[GGA-PBEsol] an α-In2Se3-type monolayer of AlInS2Se (S-Al-Se-In-S from the bottom), the polar form is the one with its fourfold metal below, uniform polarization reversal at fixed lattice (remark: not checked against measurements): polar-to-reversed switching barrier = 23.30 meV per 5-atom cell, switching barrier back from the reversed form = 50.52 meV per 5-atom cell